tetragonal silver niobium fluoride AgNbF<sub>6</sub> (P4<sub>2</sub>/mcm) was studied in DFT-r2SCAN, where its nearest neighbours (Nb–F) equals 1.91 Å and its nearest neighbours (Ag–F) equals 2.39 Å.
tetragonal ytterbium aluminum chloride YbAl<sub>2</sub>Cl<sub>8</sub> (I4<sub>1</sub>/acd) was studied in DFT-HSE06, where its computed band gap equals 3.86 eV.
Within DFT-r2SCAN, hexagonal thallium manganese chloride Tl<sub>5</sub>Mn<sub>3</sub>Cl<sub>12</sub> (P-62m) is found to have a mean spins with what they induce (Mn) of 4.67 μB.
Within DFT-r2SCAN, FrLa(SeO4)2 (P-3) is found to have a mean Bader basin volume (Fr) of 42.7 Å³, a mean Bader basin volume (La) of 19.6 Å³, a mean Bader basin volume (Se) of 8.6 Å³ and a mean Bader basin volume (O) of 19.4 Å³.
Within DFT-r2SCAN, cubic URu2Zn20 (Fd-3m, no. 227) is found to have a net magnetic moment of 0.10 μB/atom.
Within GW (G0W0 from r2SCAN), CoPO4 (Pnma) is found to have a computed least direct gap of 2.01 eV, a computed band gap with spin-orbit coupling of 1.97 eV, a quasiparticle weight at valence top of 0.60 and a quasiparticle weight at conduction bottom of 0.58.
CsCaTiBr6 (C2) was studied in r2SCAN+U+rVV10, where its quadrupole coupling size (Ca) equals 0.701 MHz, its highest NQR line (Ca) equals 0.150 MHz, its field gradient Vzz (Ti) equals 8.52 ×10²¹ V/m², its field gradient's asymmetry (Ti) equals 0.06, its quadrupole coupling size (Ti) equals 50.9 MHz and its highest NQR line (Ti) equals 10.9 MHz.
Within r2SCAN+rVV10, monoclinic C<sub>8</sub>H<sub>16</sub>Cl<sub>2</sub>N<sub>4</sub>O<sub>2</sub> (P2<sub>1</sub>) is found to have a distance to the next valence band of 0.00 eV.
trigonal Na<sub>3</sub>Tl(TeO<sub>3</sub>)<sub>2</sub> (P-3) was studied in r2SCAN shifted to the HSE06 gap, where its onset of direct absorption at 1 per μm equals 3.81 eV, its computed onset above band gap equals 0.14 eV, its onset of direct absorption at 10 per μm equals 4.20 eV, its direct absorption at 589 nm equals 0.00 per μm and its efficiency of an ideal solar cell 0.5 μm thick by direct absorption equals 0.2 %.
Within r2SCAN+rVV10, monoclinic barium calcium yttrium selenide Ba<sub>2</sub>CaYSe<sub>4</sub> (P2/m) is found to have a computed band gap of 0.00 eV.
triclinic Ca<sub>3</sub>LaCr<sub>2</sub>Ti<sub>2</sub>O<sub>12</sub> (P1) was studied in r2SCAN+U, where its volume equals 11.2 Å³/atom.
Within DFT-r2SCAN, trigonal K3LuSb2O6 (P-3m1, no. 164) is found to have a hole mass (in the ab plane) of 1.1 m_e and a hole mass (along c) of 1.6 m_e.
Within DFT-r2SCAN, tetragonal Sr-Mg-Ga compound SrMg<sub>8</sub>Ga<sub>4</sub> (I4/mmm) is found to have a permittivity at 633 nm (ε1) of -20 and a permittivity at 633 nm (ε2) of 22.
Within DFT-r2SCAN, monoclinic Li4ZrIrO6 (C2, no. 5) is found to have an electron mass (at 4° from [101]) of 5.7 m_e, an electron mass (along b) of 7.0 m_e and an electron mass (at 4° from [10−1]) of 22 m_e.
orthorhombic Tl<sub>2</sub>PdICl<sub>3</sub> (Amm2) was studied in r2SCAN+rVV10 shifted to the HSE06 gap, where its computed onset above band gap equals 0.96 eV, its onset of direct absorption at 10 per μm equals 3.41 eV, its direct absorption at 589 nm equals 0.10 per μm and its efficiency of an ideal solar cell 0.5 μm thick by direct absorption equals 8.2 %.
tetragonal calcium thallium hydride CaTlH (P4/nmm) was studied in DFT-r2SCAN, where its unscreened plasma energy of free electrons equals 4.59 eV, its least unscreened plasma energy over polarisations equals 2.95 eV, its lowest plasmon equals 8.72 eV, its sunlight absorbed by an opaque piece equals 44 %, its daylight through a 10 nm film equals 20 % and its width of hyperbolic range equals 0.03 eV.